Fe2UO6 [P42/mnm]
functional: r2SCAN
ΔHf: -2.35 eV atom⁻¹

sodium tetrafluoroferrate [Fdd2]
functional: r2SCAN
highest magnetic moment on any atom: 3.92 Bohr magnetons
saturation magnetisation μ_0M_s: 0.00 T
min(E_non-FM) − EFM: -59 meV per magnetic atom

Hf3Ir2Pt13Sn2 [P4/mmm]
functional: PBE
D_calc: 18.67 g/cc
cohesive energy Ec: 6.35 eV atom⁻¹
DOS at EF: 0.34 per eV per atom

Li2ZrS3 [C2/c]
functional: r2SCAN with spin-orbit coupling
valley splitting at the valence band maximum (r2SCAN): 0.000 meV

FeSBr [Pca21]
functional: r2SCAN+rVV10
magnetization M: 0.00 μB per atom

MgAl2Te4 [P-42m]
functional: r2SCAN+rVV10
atomic volume: 32.0 Å3/atom

LiRh [Pm-3m]
functional: r2SCAN
ΔHf: 0.07 eV atom⁻¹

Ni2MnIn [I4/mmm]
functional: r2SCAN
D_calc: 8.70 g/cc
decomposition energy (negative if stable): 44 meV per atom
cohesive energy Ec: 3.95 eV atom⁻¹
DOS at EF: 0.41 per eV per atom

KSrAs [P63/mmc], at: M
functional: PET-MAD, harmonic (on a structure that the potential relaxed and DFT didn't)
minimum optical mode frequency at Γ from a machine-learning force field (MLFF, imaginary modes negative): 83 1/cm
maximum phonon frequency at Γ from a machine-learned interatomic potential (no NAC): 158 1/cm
lowest phonon frequency at cell-doubling wavevectors from a machine-learning potential (negative if imaginary): 27 1/cm
most negative phonon frequency (MLIP, 0 if no imaginary modes): 0 1/cm
upper limit of the phonon spectrum predicted by an ML potential: 183 1/cm
mean phonon frequency ⟨ω⟩ (MLIP): 110 1/cm

HfMnFe4 [F-43m]
functional: r2SCAN
D_calc: 9.45 g/cc
cohesive energy Ec: 4.84 eV atom⁻¹
DOS at EF: 0.611 per eV per atom

NaLi(N3)2 [C2/m]
functional: r2SCAN
D_calc: 1.91 g/cc
cohesive energy Ec: 4.06 eV atom⁻¹

barium orthoborate [C2/c]
functional: r2SCAN
calculated energy band gap: 4.49 eV